DFT results

Calculations on LiSrSeI (R-3m) with r²SCAN+rVV10 shifted to the HSE06 gap yield a lowest photon energy with direct absorption coefficient α_dir ≥ 1 μm⁻¹ of 4.42 eV, a theoretical optical absorption onset relative to Eg of 0.40 eV, a lowest photon energy with direct absorption coefficient α_dir ≥ 10 μm⁻¹ of 4.67 eV, a direct absorption coefficient at 589 nm of 0.00 per μm and a maximum theoretical PV efficiency for a 0.5-micrometer-thick absorber (direct absorption only) of 0.0 %. With r²SCAN+U shifted to the HSE06 gap, we obtain for eldfellite-type NaV(SO4)2 a lowest photon energy with direct absorption coefficient α_dir ≥ 1 μm⁻¹ of 3.76 eV, a theoretical optical absorption onset relative to Eg of 0.55 eV, a lowest photon energy with direct absorption coefficient α_dir ≥ 10 μm⁻¹ of 4.81 eV, a direct absorption coefficient at 589 nm of 0.00 per μm and a maximum theoretical PV efficiency for a 0.5-micrometer-thick absorber (direct absorption only) of 0.2 %. With r²SCAN shifted to the HSE06 gap, we obtain for Ho4O4(BO3)Cl (P21/c) (remark: 4f levels left out) a lowest photon energy with direct absorption coefficient α_dir ≥ 1 μm⁻¹ of 6.59 eV, a theoretical optical absorption onset relative to Eg of 0.12 eV, a lowest photon energy with direct absorption coefficient α_dir ≥ 10 μm⁻¹ of 7.19 eV, a direct absorption coefficient at 589 nm of 0.00 per μm and a maximum theoretical PV efficiency for a 0.5-micrometer-thick absorber (direct absorption only) of 0.0 %. Calculations on triclinic C26H16N6 (P-1) with r²SCAN+rVV10 shifted to the HSE06 gap yield a lowest photon energy with direct absorption coefficient α_dir ≥ 1 μm⁻¹ of 2.80 eV, a theoretical optical absorption onset relative to Eg of 0.03 eV, a lowest photon energy with direct absorption coefficient α_dir ≥ 10 μm⁻¹ of 4.16 eV, a direct absorption coefficient at 589 nm of 0.00 per μm and a maximum theoretical PV efficiency for a 0.5-micrometer-thick absorber (direct absorption only) of 5.5 %. Calculations on monoclinic sodium indium tungstate (NaInW2O8) (P2/c) with r²SCAN shifted to the HSE06 gap yield a lowest photon energy with direct absorption coefficient α_dir ≥ 1 μm⁻¹ of 4.83 eV, a theoretical optical absorption onset relative to Eg of 0.05 eV, a lowest photon energy with direct absorption coefficient α_dir ≥ 10 μm⁻¹ of 5.08 eV, a direct absorption coefficient at 589 nm of 0.00 per μm and a maximum theoretical PV efficiency for a 0.5-micrometer-thick absorber (direct absorption only) of 0.0 %. With r²SCAN+rVV10 shifted to the HSE06 gap, we obtain for monoclinic CaZn2Cl6 (C2/m) a lowest photon energy with direct absorption coefficient α_dir ≥ 1 μm⁻¹ of 5.72 eV, a theoretical optical absorption onset relative to Eg of 0.14 eV, a lowest photon energy with direct absorption coefficient α_dir ≥ 10 μm⁻¹ of 6.34 eV, a direct absorption coefficient at 589 nm of 0.00 per μm and a maximum theoretical PV efficiency for a 0.5-micrometer-thick absorber (direct absorption only) of 0.0 %. Calculations on monoclinic chromium tantalate (CrTaO4) (C2/m) with r²SCAN+U shifted to the HSE06 gap yield a lowest photon energy with direct absorption coefficient α_dir ≥ 1 μm⁻¹ of 4.24 eV, a theoretical optical absorption onset relative to Eg of 0.18 eV, a lowest photon energy with direct absorption coefficient α_dir ≥ 10 μm⁻¹ of 4.40 eV, a direct absorption coefficient at 589 nm of 0.00 per μm and a maximum theoretical PV efficiency for a 0.5-micrometer-thick absorber (direct absorption only) of 0.0 %. With r²SCAN+U shifted to the HSE06 gap, we obtain for Cs2Li2CoO4 (P-1) a lowest photon energy with direct absorption coefficient α_dir ≥ 1 μm⁻¹ of 3.29 eV, a theoretical optical absorption onset relative to Eg of 0.04 eV, a lowest photon energy with direct absorption coefficient α_dir ≥ 10 μm⁻¹ of 3.57 eV, a direct absorption coefficient at 589 nm of 0.00 per μm and a maximum theoretical PV efficiency for a 0.5-micrometer-thick absorber (direct absorption only) of 2.2 %.